Compound, System, Method, Remark, "Trap energy ET − EV for the +1/0 transition, referenced to the Si valence band [eV]"
dangling bond of Si3≡Si• type near the Si(001)/SiO2 interface, at a depth of 0.8 Å in the Si from interface 2, r²SCAN, one site in one model; one charge is only metastable; the same calculation in HSE06 failed its lab check, -0.35